Calculated properties

When TaNbSi$_{3}$C$_{5}$ (space group P3m1, No. 156) (+2% strain applied along the [1$\bar{1}$00] axis) is calculated with GGA-PBEsol, the volume is 12 Å³/atom.
We ran PET-MAD-S 1.6 (machine-learned potential) on SnGe$_{2}$SeTe$_{2}$ (space group P$\bar{3}$m1, No. 164) ((11$\bar{2}$0)-plane biaxial strain: +1%) and found that its volume is 27 Å³/atom.
When CuGeF$_{6}$ (space group P$\bar{1}$, No. 2) is calculated with HSE06 hybrid DFT, the volume is 13 Å³/atom.
We ran BEEF-vdW on NaHgPS$_{4}$ (space group I$\bar{4}$, No. 82) and found that its volume is 28 Å³/atom.